First-principles data

Crystal	System	Method	Remark	Transition level above valence band of amorphous In2O3 (+4/+3) [eV]	Transition level above valence band of amorphous In2O3 (+3/+2) [eV]
an O vacancy with added NH near the interface of amorphous HfO2 on amorphous In2O3	2.0 Å into the amorphous HfO2 from interface 1	r2SCAN	one site in one model; a metastable level in HSE06; the passivant doesn't stay bonded at the defect; includes a wider rearrangement of the stack; the same calculation in HSE06 missed its lab check	1.01	0.98